Computed values

Compound, Space group, System, Functional, Remark, Result
Si3N4 with an overlayer of SiO2, -, Si atom (bonded to 1 O at 1.59 Å and 3 N at 1.67 to 1.93 Å; 0.0 Å from the defect's centre; 1.9 Å into the amorphous Si3N4 from the interface) at a Si dangling bond (backed by two N and one O) (charge +1; 1.9 Å into the amorphous Si3N4 from the interface) in a stack, HSE06 ΔSCF, atoms' shifts narrowly missed their lab check; one small model of the interface; the frozen core made Si's shifts 12% too large in test molecules, Si 2p binding energy shift with respect to the same atom without the defect 1.49 eV
amorphous Al2O3 bearing 7.2 OH groups per square nanometer, -, "surface O atom (bonded to H and 2 Al; donating an H bond to O; 2.5 Å below the adsorbate-free surface's top heavy atom) beside intact adsorbed SiF4, θ = 0.90 nm⁻²", r2SCAN on r2SCAN+rVV10 geometries, "one small patch, and a learned potential made the glass; the surface is metastable, as it has a lower form; a bond of the surface opens", O Bader charge (ground state) -1.56 e; atoms-in-molecules (AIM) charge on O with the core vacancy present and its charge counted -0.91 e
clean (0001) facet of Ru, -, "reaction HfCl4 → HfCl3* + Cl* at a full inhibitor layer of trimethoxy(propyl)silane (bound by Si(nPr)(OMe)3 → SiC6H15O3* + ½ H2; 1.9 per nm²), less one molecule per cell,, 1.57 nm² supercell, gas pressure 10 Pa", transition-state theory on optB88-vdW//r2SCAN+rVV10, "not checked against measurements; the product can fall back, so it assumes a further step that takes 1 s; with estimated vibrations", "log10(net TOF / s⁻¹) at 150 °C, without competing reactions -3.5; log10(net TOF / s⁻¹) at 250 °C, without competing reactions -2.7; log10(net TOF / s⁻¹) at 350 °C, without competing reactions -2.2"
"a-SiO2 surface, OH coverage 4.1 nm⁻²", -, "etch step (*O)2SiF2 + HF(g) → (*O)SiF3 + *OH (HF breaking the Si-O back bond, with a neighbouring group of the surface as the proton's relay; once the site has reacted with 1 HF), initial first coordination shell of one Si: F at 1.57, 1.57 Å and O at 1.61, 1.61 Å, in-plane cell area 1.45 nm²", HSE06-D3(BJ)//r2SCAN+rVV10, "not checked against measurements; one patch of a glass that a learned potential made; one site of one small amorphous model; the surface is metastable, as it has a lower form", reactant adsorption energy before reaction (negative means binding) -0.74 eV; reaction energy relative to the separated reactants -0.50 eV
Cu_5 cluster on the bare buckled-dimer Ge(100) surface in its p(2×2) cell, -, minimum-energy surface-parallel geometry, r2SCAN+rVV10, -, minimum Cu-Cu interatomic distance in the cluster 2.39 Å; shortest interatomic distance to Ge in the surface 2.35 Å; Q_Bader of the cluster 0.43 e; Hirshfeld-partitioned net spin moment on the supported cluster 0.0 μB; cluster/support interaction energy with the isolated cluster kept at its adsorbed geometry (positive for attraction) 8.84 eV
amorphous Ga-Zn-O with Ga:Zn = 1:5, -, "Zn atom (bonded to 4 O; 2.80 Å from the defect) at an O vacancy holding two H (charge +2; as one H on metal and a hydroxyl; the missing O was bonded to 2 Ga and 1 Zn; nearest metals Ga at 1.4 Å, Zn at 1.9 Å, Ga at 2.3 Å, Zn at 3.6 Å and Zn at 3.6 Å)", LAK on r2SCAN geometries, such values missed their lab check; a learned potential made the glass; includes a lasting rearrangement of the glass, nuclear quadrupole coupling constant C_Q of ⁶⁷Zn -16.7 MHz
amorphous In-Ga oxide (In:Ga = 3:1), -, "H atom (of a hydroxyl; nearest O at 0.973 and 2.29 Å; its O has In at 2.21 Å (which has 6 O), In at 2.25 Å (6 O), In at 2.41 Å (7 O)) at interstitial H (charge +1; as a hydroxyl; nearest metals In at 2.7 Å, In at 2.8 Å, In at 2.8 Å, Ga at 3.0 Å and In at 3.2 Å)", LAK on r2SCAN geometries, "such values missed their lab check, which had only other elements; a learned potential made the glass; includes a lasting rearrangement of the glass", ²H quadrupole coupling C_Q (eQV_zz/h) 0.279 MHz; electric field gradient asymmetry parameter 0.02
MeSH adsorbed on amorphous HfO2 with 6.7 OH per nm², -, "molecular adsorbate, areal density 0.84 nm⁻²", r2SCAN+rVV10, "not checked against measurements; one small patch, and a learned potential made the glass", "E_slab+ads − E_slab − E_ads,free -0.86 eV"
MoO2Br2* → MoO2Br* + Br* on the Si-terminated Mo3Si(110) surface, -, -, r2SCAN+rVV10//rev-vdW-DF2, this method puts whole depositions too far uphill, reaction energy at infinite separation of the adsorbed species 0.08 eV
gallium(III) arsenide (GaAs), P63mc, (0001) ESF, LDA on r2SCAN geometries, not checked against measurements, planar fault energy -82.7 mJ/m²
"free-standing α-Ga2O3(0001) slab (corundum, R-3c) with 5 cation layers", -, "hkl relative to a 5.0 Å × 5.0 Å × 13.4 Å cell, unpassivated", r2SCAN+rVV10, not checked against measurements, "surface stress σ_s parallel to the 4.99 Å side of the cell (+ tensile, − compressive) -2.93 N/m; diagonal component of the surface stress tensor perpendicular to the 4.99 Å lattice vector (tension taken as positive) -2.92 N/m; magnitude of the shear component of the surface stress along the 4.99 Å axis 0.00 N/m"
"monoclinic HfO2, space group P21/c, doped with strontium (3.12% of cation sites) and containing 1.56% compensating oxygen vacancies", -, "epitaxially strained to the (111) plane of the polar phase at -2% biaxial strain, in its own lowest-energy orientation, single Hf31SrO63 SQS", DFT (PBEsol), not checked against measurements; the monoclinic phase is strongly distorted, total energy relative to the ferroelectric orthorhombic (Pca2_1) film 12.3 meV per formula unit